According to RPBE ΔSCF on r2SCAN+rVV10 geometries, a C atom (bonded to 3 H and C) of intact adsorbed HNEtMe on (2×2)-O_fcc/Ir(111) at θ_O = 0.25 (surface coverage 0.98 nm⁻²) (remark: not checked against measurements; the hole is probably overscreened in this small cell) has a core-level C 1s binding-energy shift (relative to C bonded to 3 H and C in gaseous HNEtMe, after adding the adsorbate-free surface's work function) of 0.10 eV.

According to r2SCAN-D4//ωB97X-D3(BJ), the product complex for the gas-phase ligand-exchange reaction RhCl(CO)2 + In(CH3)3 → Rh(CH3)(CO)2 + In(CH3)2Cl (singlet spin state) (remark: not checked against measurements) has a H(298 K) − ΣH(free reactants, 298 K) of -180.1 kJ mol⁻¹.

At the rev-vdW-DF2 level, Si-terminated RhSi(011) (MnP type) with subsurface interstitial C (a, b, c labelled so that b < a < c, 1.3 C atoms per square nanometre, most stable site 2.15 to 4.3 Å beneath the surface) (remark: this method missed its lab check on pure metals; a whole plane shifted sideways, so it may depend on the slab's size) shows an absorption energy (μ_C = E(CH4) − 2 E(H2), gas-phase references, exothermic negative) of 3.89 eV and a ΔE relative to on-surface C of 1.06 eV.

At the binary-encounter-Bethe (BEB) theory on G0W0 levels//ωB97X-D3(BJ) level, gaseous AlCl3(OH2) (name: aquatrichloroaluminium) (remark: not checked against measurements) shows a total ionization cross section at an incident electron energy of 100 eV of 14.5 Å², a total ionization cross section at an incident electron energy of 200 eV of 11.2 Å², a total ionization cross section at an incident electron energy of 500 eV of 6.46 Å² and a total ionization cross section at an incident electron energy of 1000 eV of 3.88 Å².

At the r2SCAN level, an O atom (bonded to 3 Ga; 3.79 Å from the defect) at an O vacancy holding one H (charge +1; as H on metal; the missing O was bonded to 3 Ga; nearest metals Ga at 1.6 Å, Ga at 2.8 Å, Ga at 2.9 Å, In at 3.1 Å and Ga at 3.5 Å) in amorphous indium gallium oxide with an atomic In:Ga ratio of 1:2 (remark: such values missed their lab check; a learned potential made the glass) shows a nuclear quadrupole coupling constant C_Q of ¹⁷O of 6.00 MHz and a η (EFG) of 0.45.

According to r2SCAN, hexagonal pentatitanium trisilicide (Ti5Si3) (P6_3/mcm) (Mn5Si3-type phase, stretched in the [0001] direction under uniaxial stress conditions) (remark: run without spin, though a magnetic state lies lower at the highest stress; past the first instability in r2SCAN) has an E_strain at tensile strain ε = 10% of 103.5 meV/atom, an E_strain at tensile strain ε = 12.5% of 152.2 meV/atom, an E_strain at tensile strain ε = 15% of 205.8 meV/atom, an E_strain at tensile strain ε = 17.5% of 262.5 meV/atom, an E_strain at tensile strain ε = 20% of 320.7 meV/atom and an E_strain at tensile strain ε = 22.5% of 379.3 meV/atom.

According to HSE06 on r2SCAN geometries, an O atom (bonded to 2 In and 1 Ga; 2.66 Å from the defect) at an O vacancy holding two H (charge 0; as two H on metals; the missing O was bonded to 4 In; nearest metals In at 2.2 Å, In at 2.2 Å, In at 2.3 Å, In at 2.4 Å and Ga at 3.7 Å) in amorphous indium gallium oxide with an atomic In:Ga ratio of 2:1 (remark: such values missed their lab check; a learned potential made the glass) has a nuclear quadrupole coupling constant C_Q of ¹⁷O of 5.06 MHz.

At the ωB97M-V//ωB97X-D3(BJ) level, the gas-phase dissociation Si(NMe2)3(NEtMe)⁺ → Si(NMe2)2(NEtMe) + NMe2⁺ (rearranged) (remark: not checked against measurements) shows a ΔE of dissociation at 0 K of 2.84 eV.

At the r2SCAN level, an additional indium atom in the amorphous LaAlO3 matrix (for q = +1, averaged over cells with only the lowest-energy site of each counted) (remark: this method missed its lab check; a learned potential made the glass) shows a d_min(In–X), X = any neighbouring atom of 2.15 Å.

According to transition-state theory on PBEsol with r2SCAN+rVV10's prefactor, an adsorbed Ru monomer on W(110) with a quarter monolayer of Ru alloyed into the top layer (remark: not checked against measurements; the added element's arrangement is assumed) has a single-path hopping rate in the most favorable direction at 25 °C of 2e-05 s⁻¹, a single-path hopping rate in the most favorable direction at 100 °C of 0.050 s⁻¹, a single-path hopping rate in the most favorable direction at 250 °C of 370 s⁻¹ and a single-path hopping rate in the most favorable direction at 400 °C of 51000 s⁻¹.

According to BEEF-vdW on rev-vdW-DF2 geometries, an ordered monolayer of the alkene C9H10 (Si-H* + R-CH=CH2 → Si-CH2CH2R*, R = benzyl) on Si(111), with one H on each top Si atom (5.21 molecules per nm², 2 per cell) (remark: not checked against measurements) has an energy change per molecule on reaction of the gas with the uncoated surface (negative if energy is released) of -0.84 eV.

According to ωB97M-V/SMD//B3LYP-D4, the aqueous cleavage of the Sn-N bond of SnF3-NHSn(OH)3 (a cluster model of the oxidised surface of a nitride of Sn) by HCl (3 further explicit waters, etchant at 1 mol/L, its parts already together, a path on which the metal first binds the new group) (remark: this method missed its lab check; includes the metal's uptake of water; the metal may hold too few waters; forms with a further bridge, which can be much lower, were left out) has a ΔE_elec of the reactant complex vs. separated reactants of -249.5 kJ mol⁻¹, a ΔE_elec of TS1 (Sn-Cl formation) vs. separated reactants of -216.9 kJ mol⁻¹, an electronic energy of the pre-cleavage intermediate bearing a new non-water ligand on the metal, referenced to the free reactants of -295.5 kJ mol⁻¹ and an Eel(product complex) − Eel(separated reactants) of -296.0 kJ mol⁻¹.